Simulation summary

## Hf3 N4 Ta4 Zr1 [I4mm]
optB86b-vdW results
density of states N(E) averaged over approximately EF ± 0.4 eV: 0.456 states/eV per atom

## Sb2 Se3 [P-1], using the Sb2S3 cell parameters
HSE06+D3(BJ) results
computed bandgap: 1.5 eV
measured: unstrained Sb2 Se3 (phase not stated): band gap 1.2 eV (direct, approximate)

## Ba2HgS2Br2 [C2/m]
hybrid DFT (HSE06) results
D_calc: 4.199 g/cc
⟨dNN⟩: 2.821 Å
cell length a: 15.23 Å
unit cell dimension b: 4.843 Å
lattice constant c: 8.434 Å
interaxial angle β in the conventional cell: 117.2 degrees

## ScYPt2 [Amm2]
hybrid DFT (HSE06) results
remark: doubtful: it includes the strain energy of another functional's geometry
E_form: -1.3 eV per atom

## Au2 Br1 I1 [P-421m], -0.5% uniaxial strain parallel to [110]
r2SCAN+D3(BJ) results
computed minimum direct band gap: 1.869 eV

## roquesite (CuInS2), biaxial ε∥ = +3%, (001) plane
hybrid DFT (HSE06) results
cell length a: 5.717 Å
lattice constant c: 10.76 Å
D_calc: 4.580 g/cc
⟨dNN⟩: 2.399 Å
shortest center-to-vertex distance in the Cu coordination polyhedron: 2.369 Å
d_max from Cu to its first coordination shell: 2.369 Å
measured: unstrained CuInS2 (chalcopyrite, I-42d): a = 5.528, c = 11.08 Å (298 K), density 4.75 g/cm³

## Ruddlesden–Popper Sr3Ti2O7
AM05 results
remark: doubtful: it includes the strain energy of another functional's geometry
E_form: -3.1 eV per atom

## Heusler LiAg2In
AM05 results
computed bandgap: 0.0 eV